Computed values

RuNiAl₂ [P4/mmm], +2% (110) biaxial strain, out-of-plane dimension fixed
functional: PBEsol
computed band gap Eg: 0.00 eV

Cs₂MnF₆ [Fm3̄m], cell parameters taken from Rb₂MnF₆
functional: PBE0
magnetic moment: 0.33 μB per atom